DFT results

Crystal	Space group	System	Theory	Remark	Result
MgSn3O4	Pmm2	freestanding sheet, 1 layer thick	LDA	doubtful: it includes the strain energy of another functional's geometry	formation enthalpy -1.69 eV atom⁻¹
NbCu2	Fd-3m	-	rev-vdW-DF2	doubtful	average DOS within approximately ±0.4 eV of the Fermi level 1.256 states/eV per atom
MnC2O6	P21/c	freestanding sheet, 2-layer	PBE+D3(BJ)	-	maximum local spin moment 2.893 Bohr magnetons
PdPb4	Ccce	-	PBEsol	-	V/N 26.9 A^3/atom
HfTiSi2	-	(100)-oriented slab, thickness t ≈ 7 Å (ordered-cell indices)	revPBE	-	workfunction 3.40 eV
In4Sb3As	P-43m	-	PET-OMat-S (machine-learned potential)	-	V/N 34.7 A^3/atom
Ru2CoCuAl8	P4/mmm	-	PBE	-	average DOS within approximately ±0.4 eV of the Fermi level 0.396 states/eV per atom
ThTe2I2	C2/m	-	HSE06	-	theoretical VBM–CBM gap 1.48 eV
TiTaO4	Pmma	-	PBEsol	doubtful	average DOS within approximately ±0.4 eV of the Fermi level 0.340 states/eV per atom
InGaTe2	-	sheet	PBEsol+D3	doubtful	E_vac − E_VBM 5.30 eV
InAlO3	C2/m	-	SevenNet-0+D3(BJ) (machine-learned potential)	-	G_Hill 60.66 GPa; Young's modulus E in the Hill approximation 159.8 GPa; Hill-averaged Poisson ratio 0.317; aggregate compressional wave velocity VP 6.561 km/s; transverse acoustic velocity vT in polycrystalline form 3.397 km/s; Debye temperature derived from elastic moduli 494.6 K
Ge3Si7	P1	neutral Si vacancy (site 2 of 7), 30-atom cell, Ge-rich	PBEsol	doubtful: it includes the strain energy of another functional's geometry	formation energy E_f 3.36 eV